| crystal | case | functional | separation between the gallium atom and each of its 4 nearest phosphorus atoms [Å] | Ga–P stretching force constant for the 4 nearest P neighbors [eV/Å²] |
|---|---|---|---|---|
| c-boron phosphide | substitutional Ga impurity at the B site (Ga$_{\mathrm{B}}$), neutral | r2SCAN | 2.19 | 13.2 |